Formula, Symmetry, System, Functional, Remark, Formation energy [eV/atom]
BaSb2, "P21/m, no. 11", -, DFT-LDA, doubtful: it includes the strain energy of another functional's geometry, -0.75
BaMgB8, "Pmn21, no. 31", -, RPBE, doubtful: it includes the strain energy of another functional's geometry, -0.04
Mg2ZnO3, P-3m1, -, GGA-PBEsol, -, -2.35
InGa5N6, "Cm, no. 8", -, PET-MAD-S 1.6 (machine-learned potential), -, -0.55
VNbO4, "Cmmm, no. 65", -, GGA-PBE, -, -2.51
HfSiC2, P3m1, -, GGA-PBEsol, -, 0.34
La3ScAg4, Im-3m, -, vdW-DF-C09, doubtful: it includes the strain energy of another functional's geometry, -0.17
GaBSb2, "R3m, no. 160", -, GGA-PBE, -, 0.29
Ir2NiCu3, "P-3m1, no. 164", -, GGA-PBEsol, doubtful: it includes the strain energy of another functional's geometry, 0.08
PbZnSe2, R-3m, -, r2SCAN meta-GGA, doubtful: it includes the strain energy of another functional's geometry, -0.57
CuFeC, "Fdd2, no. 43", -, GGA-PBE, -, 0.22
CdVO3, "P4mm, no. 99", -, SCAN, doubtful: it includes the strain energy of another functional's geometry, -1.97
K4SnTe4, P-43m, -, GGA-PBE, -, -0.82
AgAlSeS, I212121, -, PET-OMat-S+D3(BJ) (machine-learned potential), -, -0.69
SrZrRu2Si2, "P4mm, no. 99", -, MACE-MPA-0 (machine-learned potential), -, -0.59
Mo2SSe2Te, P3m1, P3m1 order with 27% unlike pairs, GGA-PBE, doubtful: it includes the strain energy of another functional's geometry, -0.55
WZrS2Se2, "Pm, no. 6", -, PBE+D3(BJ), -, -0.94
Zr2RhAuSn2, "R3m, no. 160", -, GGA-PBE, doubtful: it includes the strain energy of another functional's geometry, -0.68
NbCrP8, "C2, no. 5", -, GGA-PBE, doubtful: it includes the strain energy of another functional's geometry, -0.31
Ta3Ti2V2C7, "R-3m, no. 166", -, PET-MAD-S 1.6 (machine-learned potential), -, -0.79
Mn2FePd, "P4/mmm, no. 123", -, optB88-vdW, -, 0.04
Ca8MnSi2O14, "C2, no. 5", -, PBE+U, -, -3.23
L21 YCu2In, -, -, r2SCAN meta-GGA, doubtful: it includes the strain energy of another functional's geometry, -0.37
palladium(II) selenide, "F-43m, no. 216", -, GGA-PBE, -, -0.10